Within PBEsol, MnCuSb (copper manganese antimonide) in F-43m (using the MnPtSb cell parameters) is found to have a N(E) within ~0.2 eV of EF of 0.473 states/eV per atom, an average electron speed at the Fermi level of 5.677 10⁵ m/s, an electron spin polarization in an energy window around EF of -24.23 %, a GH of 28.60 GPa, a modulus of elasticity (Hill average) of 74.00 GPa and a c11 of 85.19 GPa.
Within BLYP, hexagonal InNi2 (pressure: 4 GPa) (remark: doubtful: the average over energy may be far from the value at the Fermi level itself, and can even change the other way) is found to have a N(E) within ~0.2 eV of EF of 0.619 states/eV per atom.
Pd2TiZrSi4 in Pm ([010]–[001] shear strain: +4.5%) was studied in PBEsol, where its N(E) within ~0.2 eV of EF equals 0.423 states/eV per atom, its ΔE vs. the undeformed cell equals 7.327 meV per atom and its shear stress equals 3.442 GPa.
Within PBE, HfNbSiGe in Pmmm (using the NbTiSiGe cell parameters) is found to have a N(E) within ~0.2 eV of EF of 0.531 states/eV per atom and an average electron speed at the Fermi level of 5.443 10⁵ m/s.
Within PW91, bcc Fe in Im-3m is found to have a N(E) within ~0.2 eV of EF of 0.912 states/eV per atom, an average electron speed at the Fermi level of 4.243 10⁵ m/s, an electron spin polarization in an energy window around EF of 46.28 % and a highest spin moment of any atom of 2.165 Bohr magnetons. In the lab, it shows an ordered moment of 2.2 μB (for Fe, polarized neutron diffraction).
Within PBEsol, Cu3Fe3Sb2 in P-4m2 is found to have a N(E) within ~0.2 eV of EF of 0.743 states/eV per atom, an electron spin polarization in an energy window around EF of -52.57 % and a highest spin moment of any atom of 2.493 Bohr magnetons.
Within revTPSS, Al5W2Ta3 in P4/mmm is found to have a N(E) within ~0.2 eV of EF of 0.560 states/eV per atom.
Within PBEsol, Zr3CN in R3c ((0001) in-plane biaxial strain of +3.6%, no out-of-plane cell relaxation) is found to have a N(E) within ~0.2 eV of EF of 0.823 states/eV per atom.
YP2 in P6/mmm was studied in PW91, where its N(E) within ~0.2 eV of EF equals 0.401 states/eV per atom and its average electron speed at the Fermi level equals 9.442 10⁵ m/s.
NbTiHf2N4 in Cmmm was studied in PBE, where its N(E) within ~0.2 eV of EF equals 0.405 states/eV per atom.
Within PBE, Zn2HgPAs in P4mm is found to have a N(E) within ~0.2 eV of EF of 0.431 states/eV per atom.
Within PBEsol, LaFeSi in P4/nmm (+1% uniaxial strain along [110]) is found to have a N(E) within ~0.2 eV of EF of 0.883 states/eV per atom, a ΔE vs. the undeformed cell of 1.154 meV per atom and a uniaxial stress σ (positive in tension) of 1.959 GPa.
NiPt5Si3 in Amm2 ((001) in-plane biaxial strain of -3%, no out-of-plane cell relaxation) was studied in PBEsol, where its N(E) within ~0.2 eV of EF equals 0.202 states/eV per atom, its ΔE vs. the undeformed cell equals 41.24 meV per atom and its average of the two in-plane principal stresses (tension taken as positive) equals -17.17 GPa.
Within LDA, TiZrHfTe6 in R3 is found to have a N(E) within ~0.2 eV of EF of 0.404 states/eV per atom.
Within LDA, Cu3Co in Fm-3m is found to have a N(E) within ~0.2 eV of EF of 1.301 states/eV per atom, an average electron speed at the Fermi level of 1.460 10⁵ m/s, an electron spin polarization in an energy window around EF of -71.63 % and a highest spin moment of any atom of 0.876 Bohr magnetons.
Within PBE, CoRuMn2 in Pmmm (using the Mn2FeCo cell parameters) is found to have a N(E) within ~0.2 eV of EF of 1.645 states/eV per atom, an average electron speed at the Fermi level of 2.627 10⁵ m/s, an electron spin polarization in an energy window around EF of 2.12 % and a highest spin moment of any atom of 1.520 Bohr magnetons.